Simulation summary

1. CoAl (space group Pm-3m), He trapped at a vacancy of Al, He next to 8 Co and 6 Al: r2SCAN (remark: not checked against measurements; run without spin, though r2SCAN would give the crystal moments) binding energy of interstitial He to the vacancy (positive if they attract, without zero-point energy) 3.84 eV, binding energy of interstitial He to the vacancy (positive if they attract, with zero-point energy) 3.84 eV
2. ScAl (space group No. 221), one He atom captured by the Sc monovacancy, He coordinated by 8 Al and 6 Sc: r2SCAN (remark: not checked against measurements) binding energy of interstitial He to the vacancy (positive if they attract, without zero-point energy) 1.75 eV, binding energy of interstitial He to the vacancy (positive if they attract, with zero-point energy) 1.78 eV
3. OsAl (space group Pm-3m), He trapped at a vacancy of Al, He next to 7 Al and 7 Os, one Os atom moved from its own site to a site of Al: RPBE on rescaled r2SCAN geometries (remark: not checked against measurements; the lone vacancy reconstructs, with one Os atom moved from its own site to a site of Al) binding energy of interstitial He to the vacancy (positive if they attract, without zero-point energy) 3.21 eV, binding energy of interstitial He to the vacancy (positive if they attract, with zero-point energy from r2SCAN) 3.21 eV
4. zirconium mononitride (ZrN) (space group No. 225), one He atom captured by the Zr monovacancy, He coordinated by 6 N: RPBE on rescaled r2SCAN geometries (remark: not checked against measurements) binding energy of interstitial He to the vacancy (positive if they attract, without zero-point energy) 3.31 eV, binding energy of interstitial He to the vacancy (positive if they attract, with zero-point energy from r2SCAN) 3.36 eV